When the Ru_Al defect in B20 PtAl (1 out of 16) is calculated with r²SCAN+D3(BJ)-ATM, the N(E) within ~0.4 eV of EF is 0.346 states/eV per atom.
We ran r2SCAN on the Se_Br defect (site 1 of 2) in ordered LiBr0.5I0.5 (Cm) (1 out of 12) and found that its substitutional energy is 2.82 eV.
We ran MACE-MPA-0 (machine-learned potential) on Ga2Al3BSb2As4 (Cm) and found that its bulk modulus B is 65 GPa.
We ran AM05 on the (100) face of Cs2SnBrI3 (Immm) (5.8 Å slab) and found that its valence band maximum below the vacuum level is 4.55 eV.